Computed values

CHOH adsorbed on Ru(10-15) precovered with 1.2 dmbd per nm², 1.69 nm² cell, dmbd: 2,3-dimethylbutadiene / optB88-vdW//rev-vdW-DF2 (remark: the same calculation in rev-vdW-DF2 missed its lab check on clean surfaces) / reaction energy to form it from the gases CH4, H2O and H2 0.73 eV
Rh(100) with adsorbed cyclo-C(CH2CH3)CH2CH2CHCH / rev-vdW-DF2 (remark: this method missed its lab check) / formation energy relative to CH4(g) and H2(g) 4.39 eV